DFT results

According to PBEsol+DMFT, CdRh2O4 (Fd-3m, cubic) has a maximum PM-phase persistent d-shell moment of 0.000 Bohr magnetons and a max. instantaneous d moment of 0.986 Bohr magnetons.
At the hybrid DFT (HSE06) level, the (100) surface of CaCo2BP (I4mm) (7.2 Å film) shows a work function φ of 4.1 eV.
At the OFR2 level, the (110) surface plane of ZnV2O6 (zinc metavanadate) (Amm2, orthorhombic) (5.6 Å film) (remark: doubtful: it includes the strain energy of another functional's geometry) shows a surface energy σ of 0.5 J/m².
According to DFT (r2SCAN), Li replacing Cu (LiCu) in Ti5Cu (Cmmm, orthorhombic) (1 in 6) has a substitution energy E_sub of 1.3 eV.
According to MS-B86bl, the NbIr (101) surface (P4/mmm, tetragonal) (9.1 Å film) (remark: doubtful: the cells may differ in a second way, such as a distortion that only some of them made, so their differences needn't come from the stated change) has a work function φ of 4.5 eV.
According to r²SCAN+rVV10, the IrZn2Ge (0001) surface (P63/mmc, hexagonal) (4.1 Å film) (remark: doubtful) has a work function φ of 3.6 eV.
According to r²SCAN+rVV10, Ge4SSe3 (P21, monoclinic) has an a-axis lattice constant of 7.495 Å, a unit-cell parameter b of 4.528 Å and a cell length c of 11.49 Å.
At the PBEsol+DMFT level, Cl replacing Cu (ClCu) in LaCuO3 (R-3c, rhombohedral) (1 in 8) shows a maximum PM-phase persistent d-shell moment of 0.260 Bohr magnetons and a max. instantaneous d moment of 0.957 Bohr magnetons.